Calculated properties

single H atom inserted into amorphous Ta4N, in one cell, at the highest saddle of the easiest endless path, with nearby atoms Ta 1.79, Ta 1.92, Ta 1.98, N 2.04 Å away, without zero-point energy; RPBE on rescaled r2SCAN geometries (remark: not checked against measurements; for H in metallic glasses such barriers are mostly above the measured ones; a learned potential made the glass); activation energy for permeation per atom relative to H2 gas: 0.29 eV; diffusion barrier: 0.69 eV
amorphous SiO2 with 4.1 OH per nm², band of the symmetric Si-O stretch of O bonded to two Si (mixed with the Si-C stretch of CH2 bonded to C and Si; the lower in wavenumber of 2 such; one mode per cell) at the reacting site after the step O-H* + O-Si(nPr)Cl2* → (O)2Si(nPr)Cl* + HCl (earlier: Si(nPr)Cl3 binds at O-H and loses Cl as HCl), 1.5 nm² cell; PBEsol (remark: not checked against measurements; one small patch, and a learned potential made the glass; the product may have lower forms; less sure, as it couples to atoms that were held); IR intensity per cell from the dynamic dipole normal to the surface: 2.5 km/mol
clean (10-10) surface of GaN, F atom (bonded to C; F-C 1.37 Å; one of 4 alike) of intact adsorbed hexafluorobutadiene, coverage 1.01 per nm²; HSE06 ΔSCF on r2SCAN+rVV10 geometries (remark: its lab check passed, but had no case like this); EB(F 1s) (adsorbate-free surface E_vac = 0, calibrated to one experimental line): 691.09 eV
B diffusion along the (11-24)[1-100] symmetric tilt grain boundary in hcp Ru; r²SCAN (remark: this method missed its lab check); substitutional B energy relative to the most stable B site there: 1.49 eV; energy difference between interstitial B and the most stable state of B there: 0.00 eV
V_C near the interface of SiO2 on the polar faces of 4H-SiC, model 3, 0.7 Å into the 4H-SiC from interface 2, the C face, (000-1), of 4H-SiC against SiO2, at a site bonded to 4 Si; HSE06 (remark: one site in one model; the defect moves or rebonds away from this site); net magnetic moment (spin only) in charge state 0: 0.00 μ_B; shortest Si–Si internuclear distance across the vacancy with defect charge q = 0: 3.09 Å
thermal atomic layer deposition of NiAl from Ni(CO)4 followed by AlH(CH3)2 on the Al-terminated NiAl(100) surface, doses: 10 Pa for 2 s then 100 Pa for 10 s, with 5 s purges; a mean-field microkinetic model on RPBE//rev-vdW-DF2 (worse than guessing on published processes) (remark: this model missed its lab check; growth from the precursor alone may be false; the model has no sink for the precursor's carbon, so any that stays limits growth; saturation is unsure, as dense layers rebuild the surface; the cycles deposit an excess of the co-reactant's metal, with solid C favoured; the co-reactant alone keeps depositing its own metal); net Al atom uptake per ALD cycle at 200 °C: 67 atoms/nm²; net Ni atom uptake per ALD cycle at 200 °C: 0.013 atoms/nm²; net Al atom uptake per ALD cycle at 400 °C: 64000 atoms/nm²; net Ni atom uptake per ALD cycle at 400 °C: 0.00 atoms/nm²
Si3N4 on the polar faces of GaN, Ga atom (bonded to 3 N at 1.98 to 2.06 Å and 1 Ga at 2.61 Å; 1.8 Å from the defect's centre; 6.1 Å into the GaN from the interface at the Ga face (0001) of GaN) at an N vacancy (charge -1; 6.0 Å into the GaN from the interface at the N face (000-1) of GaN) in a stack; HSE06 (remark: one small model of the interface); ground-state IAO charge of Ga: 0.55 e
wurtzite-type Zn0.67Mg0.33O(0001) capacitor with Rh-terminated RhAl(001) electrodes at zero bias, 8 cation planes thick, ordered alloy with zigzag chains of the rarer cation, CsCl-type RhAl strained to fit the film, abrupt single-domain model; PBEsol on r2SCAN+rVV10 geometries (remark: the same calculation in r2SCAN+rVV10 missed its lab check; the electrode is strained by up to 5.8%; a band edge may be pinned at the Fermi level; includes any change in the interface's bonding); n-type SBH difference between polarization states (away from minus toward the electrode): -0.28 eV